Calculated properties

AgKCl$_2$ (#123); GGA-PBEsol (remark: doubtful: the cell and its end members may not have kept one structure); AgCl–KCl mixing energy (Fm-3m endmembers as reference): 89.80 meV atom⁻¹